Cu5 Ge1 in C2/m, neutral antisite Cu on the Ge sublattice, 36 atoms/cell by r2SCAN -> mean outward displacement of first-shell atoms from the defect site -0.022 Å, max. displacement of host atoms 0.036 Å
La2 N2 Ni1 in I4/mmm, neutral vacancy on the Ni sublattice, 25 atoms/cell by r2SCAN -> mean outward displacement of first-shell atoms from the defect site 0.188 Å, max. displacement of host atoms 0.188 Å
Nb3Cr in Fm-3m, neutral Cr vacancy, 32-atom cell by r2SCAN -> mean outward displacement of first-shell atoms from the defect site -0.025 Å, max. displacement of host atoms 0.038 Å
Au2 Ba1 O2 in I41/amd, neutral vacancy on the Au sublattice, 30 atoms/cell by r2SCAN -> mean outward displacement of first-shell atoms from the defect site 0.274 Å, max. displacement of host atoms 0.616 Å